| Compound | System | Theory | Remark | Arrhenius-form activation energy for release of the gaseous product from the surface at 250 °C [eV] | 250 °C desorption rate constant of the gaseous product, as log10(k/s⁻¹) |
|---|---|---|---|---|---|
| clean C54-TiSi<sub>2</sub>(001) | reaction C5H4N* + H2 → pyridine + H* at a full inhibitor layer of pyridine (bound by pyridine → C5H4N* + H*; 3.8 per nm²), 1.57 nm² cell, gas at 10 Pa | transition-state theory on rev-vdW-DF2//r2SCAN+rVV10 | r2SCAN+rVV10 missed its lab check on layers' densities and losses; may be too slow, as its settled product isn't used; other bonds change too; the slab has a lower form | 1.15 | 6.0 |